First-principles data

formula  system  method  remark  result
CH3NC(CH3)NCH2 adsorbed on Al-terminated NiAl(100)  -  rev-vdW-DF2  -  shortest C-Al distance (adsorbate C, surface Al) 2.05 Å; shortest N-Al distance (adsorbate N, surface Al) 1.94 Å; longest intra-adsorbate C-N bond length 1.48 Å; C–C bond length in the adsorbate 1.50 Å
CCC* on Al/Cu-terminated η2-CuAl(001), Miller indices in the b < c < a setting  -  rev-vdW-DF2  -  shortest C-Al distance (adsorbate C, surface Al) 2.03 Å; shortest C-Cu distance (adsorbate C, surface Cu) 2.15 Å; d_max(C-C) within the adsorbate 1.37 Å
CNH₂ adsorbed on Al/Cu-terminated θ-CuAl₂(101)  -  rev-vdW-DF2  -  shortest C-Al distance (adsorbate C, surface Al) 1.99 Å; shortest N-Al distance (adsorbate N, surface Al) 2.03 Å; d_C–N of the adsorbed species 1.49 Å; longest intra-adsorbate N-H bond length 1.04 Å
CH₂CHCH on the Al/Rh-terminated (110) surface of RhAl at an initial AlCl coverage of 5.9 nm⁻²  lateral cell area: 1.01 nm²  rev-vdW-DF2  an adsorbed state may be short-lived  shortest C-Al distance (adsorbate C, surface Al) 1.98 Å; shortest C-Rh distance (adsorbate C, surface Rh) 2.14 Å; longest intra-adsorbate C-H bond length 1.10 Å; d_max(C-C) within the adsorbate 1.44 Å